DFT results

## CdSnTe2 (P4/mmm)
PET-OMAD-S (machine-learned potential) results
remark: without LO-TO splitting
highest Γ-point phonon frequency: 112 1/cm

## Ag2Sb (R-3m)
DFT-PBEsol results
remark: without LO-TO splitting
highest Γ-point phonon frequency: 153 1/cm